Computed values

Formula & Case & Theory & Highest filled level relative to the vacuum (on the atom's side) [eV] & Lowest empty level relative to the vacuum (on the atom's side) [eV] \\
\hline
lone Ir adatom on a suspended 1H-MoS₂ sheet, one layer thick, strained 4% in biaxial tension, with two nearest S vacancies on opposite surfaces & where it lands, in a periodic sheet of 79 atoms & r2SCAN+rVV10 & -5.84 & -5.31 \\
Al single atom + 2 V_S2 (adjacent columns) in free-standing 1H-MoS₂ monolayer & where it lands, in a periodic sheet of 77 atoms & HSE06+rVV10 on r2SCAN+rVV10 geometries & -5.99 & -4.80 \\